First-principles data

Au2Sr4BaO8 [I4/mmm] | r2SCAN | shear modulus: 38 GPa | Young's modulus: 102 GPa
Zn3LaAs3 [Pnma] | DD-r2SCANH with spin-orbit coupling | computed band gap: 0.49 eV
MgAg2SiSe4 [I-42m] | HSE06 | computed least direct gap: 1.85 eV | density: 4.78 g/cm³ | energy above competing phases: 21 meV/atom
Al16CoTi16Hf15 [P-3m1] | r2SCAN | largest atomic moment: 1.87 μB | magnetisation: 0.00 T | size of the spin polarisation at Fermi level: 0.00 % | lead of parallel spins over the best other order: -29 meV per magnetic atom
CuPt4CoFe2 [P4mm] | r2SCAN | volume: 13.7 Å³ per atom
Hg3Mg4SrSi8P16 [I-4] | r2SCANh | volume: 21.4 Å³ per atom
Zr3Mn4Ge4 [Immm] | r2SCAN | mean energy of a set of vacancies: 1.48 eV
Sb3SeS3 [P-1] | r2SCAN+D4 | formation energy: -0.20 eV per atom
OsBa3N3 [P63/m] | r2SCAN+rVV10 | density-of-states mass of the electrons: 4.46 mₑ | density-of-states mass of the holes: 5.97 mₑ | electrons' least distance to the next band, among the states near their edge: 0.03 eV | electron mass in the lightest direction: 0.70 mₑ | electrons' distance to the next band at their edge: 0.21 eV | hole mass in the heaviest direction: 14.13 mₑ
Ga2Mg2BaN4 [Cm] | r2SCAN | magnetic moment: 0.00 μB per atom
Hf8C5 [R-3m] | r2SCAN | density: 12.48 g/cm³ | energy above competing phases: 26 meV/atom | cohesive energy: 7.71 eV/atom | states at Fermi level: 0.30 per eV per atom
SnBaTeO6 [P312] | HSE06 with spin-orbit coupling | computed band gap: 4.56 eV
BiTaO4 [Pbcn], (110) surface | band alignment in G0W0 (on r2SCAN's bands) | ionisation energy by G0W0: 6.85 eV | electron affinity by G0W0 at the most stable face: 2.35 eV
AgCuHgGeS4 [I-4] | HSE06 with spin-orbit coupling where it matters, averaged at 300 K, over all directions | mean hole mass in HSE06: 0.99 mₑ
alpha-NiAs2(001) surface | BEEF-vdW, on RPBE's structures | adsorption energy of H by BEEF-vdW: 0.26 eV | adsorption energy of S by BEEF-vdW: 0.11 eV | adsorption energy of H less that of S by BEEF-vdW: 0.14 eV
CrGeTe3 [R-3] | rev-vdW-DF2 (remark: without spin-orbit coupling) | computed band gap: 0.20 eV; vs observed: band gap = 0.6 eV (indirect, approximate)